{"formula": "cobalt", "case": "(0001)-oriented film, about 10 Å thick, with iridium in place of the outermost cobalt", "xc": "r²SCAN", "vacuum work function [eV]": 5.3}
{"formula": "Bi4TeS5", "sg": "Pmn21", "xc": "r²SCAN+D3(BJ)", "volume [Å³ per atom]": 27}
{"formula": "Ba2CuP2O8", "sg": "#12", "xc": "GGA-PBEsol", "remark": "not the ground state", "largest atomic spin magnetic moment [Bohr magnetons]": 0.622}
{"formula": "indium gallium aluminum nitride (InGaAl2N4)", "sg": "#12", "xc": "PET-OMat-S (machine-learned potential)", "volume [Å³ per atom]": 10}
{"formula": "intermetallic CoCu5Al4(010) surface", "sg": "#12", "case": "5.9 Å slab", "xc": "HSE", "magnetic moment [μ_B/atom]": 0.2}
{"formula": "scandium vanadium rhodium boride (Sc2VRh5B2)", "sg": "#127", "case": "Mo incorporated on the vanadium sublattice (Mo_V), substituted fraction x = 1/4", "xc": "HSE", "electronic density of states near the Fermi level (within about 0.4 eV) [states/eV per atom]": 0.194, "spin polarization near the Fermi level [%]": 10.93, "total spin moment per cell [Bohr magnetons]": 7.406, "largest atomic spin magnetic moment [Bohr magnetons]": 1.804}
{"formula": "Pb4S3Se", "sg": "#166", "xc": "DD-r²SCANH", "calculated largest energy gap near the Fermi level [eV]": 0.924, "calculated ε(lowest unoccupied) − ε(highest occupied) [eV]": 0.924}
{"formula": "zinc-blende aluminum arsenide", "case": "Li incorporated on the Al sublattice (LiAl), substituted fraction x = 1/16", "xc": "HSE", "remark": "doubtful", "total spin moment per cell [Bohr magnetons]": 0.250, "largest atomic spin magnetic moment [Bohr magnetons]": 0.021}
{"formula": "chalcopyrite copper gallium telluride", "case": "with +2% equibiaxial strain applied parallel to (001)", "xc": "GGA-PBEsol", "calculated largest energy gap near the Fermi level [eV]": 0.216, "calculated ε(lowest unoccupied) − ε(highest occupied) [eV]": 0.216, "measured": "unstrained CuGaTe2 (chalcopyrite, I-42d): band gap = 1.23 eV"}
{"formula": "Y3PdAg2", "sg": "P-3m1", "case": "(11-20) surface, 5.0 Å film", "xc": "GGA-PBEsol", "remark": "doubtful", "electronic density of states near the Fermi level (within about 0.2 eV) [states/eV per atom]": 1.044}
{"formula": "MgPd2Sb", "sg": "Fm-3m", "case": "(110) surface, 11.4 Å film", "xc": "HSE", "remark": "doubtful: it includes the strain energy of another functional's geometry", "surface energy σ [J/m2]": 0.8}
{"formula": "GeGa2O4", "sg": "Ama2", "case": "N substituting for O (site 1 of 3), 1 in 24", "xc": "HSE", "substitution energy [eV]": 4.6}
{"formula": "CaPt3P", "sg": "Pm", "case": "neutral P vacancy, 30-atom cell, from the pure elements", "xc": "HSE", "remark": "doubtful: it includes the strain energy of another functional's geometry", "defect formation energy [eV]": 2.3}
{"formula": "Cd5S2SeTe2(010) surface", "sg": "#8", "case": "4.3 Å slab", "xc": "GGA-PBEsol", "ionization potential (IP) [eV]": 5.7}
{"formula": "Cd2Zn4S3Se3", "sg": "#156", "case": "Te incorporated on the S sublattice (TeS) (site 1 of 3), substituted fraction x = 1/12", "xc": "r²SCAN+rVV10", "substitution energy [eV]": 0.9}
{"formula": "TiMo2Si2Ge4", "sg": "#5", "xc": "r²SCAN", "volume [Å³ per atom]": 15}
{"formula": "CuPt-ordered Ga2PAs", "sg": "R3m", "case": "neutral Li interstitial, 28-atom cell", "xc": "r²SCAN", "maximum atomic displacement in the host lattice [Å]": 0.064}
{"formula": "niobium nickel sulfide (Nb2NiS4)", "sg": "#2", "xc": "PBEsol+DMFT", "maximum long-time d-shell magnetic moment in the paramagnetic phase [Bohr magnetons]": 0.481, "largest instantaneous d-electron local moment [Bohr magnetons]": 1.677, "QP mass enhancement": 1.700}
{"formula": "calcium thallium bromide (CaTl2Br4)", "sg": "#12", "case": "(100) surface plane, 18.3 Å slab", "xc": "r²SCAN", "CBM depth below vacuum [eV]": 2.7}
{"formula": "thallium carbonate(001) surface", "sg": "#12", "case": "6.4 Å slab", "xc": "r²SCAN", "CBM depth below vacuum [eV]": 2.2}
{"formula": "intermetallic Mg3Pt3Al2", "sg": "#193", "case": "In incorporated on the Al sublattice (InAl), substituted fraction x = 1/8", "xc": "SCAN", "electronic density of states near the Fermi level (within about 0.4 eV) [states/eV per atom]": 0.346}
{"formula": "intermetallic Ag5Cu4", "sg": "#146", "xc": "HSE", "electronic density of states near the Fermi level (within about 0.4 eV) [states/eV per atom]": 0.237}
{"formula": "intermetallic Hf2MoRu", "sg": "#123", "case": "Mn incorporated on the Ru sublattice (MnRu), substituted fraction x = 1/8", "xc": "PET-OMat-S (machine-learned potential)", "substitution energy [eV]": 1.4}
{"formula": "intermetallic Fe5Al2(0001) surface", "sg": "#166", "case": "11.6 Å slab", "xc": "HSEsol", "vacuum work function [eV]": 3.9}